First-principles data

## reaction Ni(tmeda)Cl* + Al(CH3)3Cl* → Ni(tmeda)(CH3)Cl* + Al(CH3)2Cl* on Ni(111), tmeda: tetramethylethylenediamine
RPBE//rev-vdW-DF2 results
remark: this method puts whole depositions too far uphill; a bond is so stretched that an adsorbate may be little more than its pieces; a pose with a barely broken bond is lower
reaction energy at infinite separation of the adsorbed species: 0.63 eV

## interstitial H near the interface of Si3N4 on Si(111), 2.4 Å into the Si from interface 1, bonded to 1 Si at charge +1, bonded to 1 Si at charge -1
HISS results
remark: one site in one model; one charge is only metastable; the same calculation in HSE06 missed its lab check
energy of the +1/0 charge transition level above the valence-band maximum of silicon: 1.91 eV
energy of the +1/-1 charge transition level above the valence-band maximum of silicon: 1.59 eV

## interstitial O in amorphous Ga-Zn oxide (Ga:Zn = 1:1), at a site where it rests at charge 0 as a peroxide ion, with O bonded to Ga at 1.93 Å, Zn at 2.02 Å, and O bonded to Zn at 1.96 Å, Zn at 1.96 Å, Fermi level at the conduction band minimum, against ½O2
HISS results
remark: a learned potential made the glass; not checked against measurements, and a related check on crystals missed; one site in one model; may include the glass's own relaxation
formation energy in charge state 0: 1.29 eV
formation energy in charge state -2: -2.30 eV

## the gas-phase protolysis HfH2Cl2 + H2 → HfH3Cl + HCl
ωB97X-D3(BJ) results
length of the reacting Hf–Cl bond in the first reactant: 2.32 Å
MBO of the reacting Hf–Cl bond in reactant 1: 1.15
Hirshfeld charge of Hf in the first reactant: 0.69 e
H-H bond length (reacting bond, second reactant): 0.76 Å
Mayer bond order of the reactive hydrogen–hydrogen bond in reactant 2: 1.00